TiNb2Fe3C [I41/amd] by r2SCAN → formation energy from the elements -0.32 eV atom⁻¹